{"compound": "amorphous SiO2 with 4.1 OH per nm²", "system": "etch step (*O)3SiF + HBr(g) → (*O)2SiBrF + *OH (HBr breaking the Si-O back bond), at the Si that starts bonded to F at 1.56, O at 1.61, O at 1.62 and O at 1.63 Å, whose 1.63 Å bond breaks, 1.45 nm² cell", "method": "r²SCAN+rVV10", "remark": "one patch of a glass that a learned potential made; one site of one small amorphous model; the surface is metastable, as it has a lower form; charges from the smooth valence density", "total Bader charge of the atoms that came from the gas (at the transition state) [e]": 0.04, "total Bader charge of the atoms that came from the gas (with the products adsorbed) [e]": 0.01}
{"compound": "bare AlN(10-10)", "system": "etch step SOCl2(g) → Cl (on 1 Al) + SOCl (on 1 Al and 1 N) (SOCl2 breaking its S-Cl bond), 0.93 nm² cell", "method": "r²SCAN+rVV10", "remark": "charges from the smooth valence density", "total Bader charge of the atoms that came from the gas (with the products adsorbed) [e]": -0.61}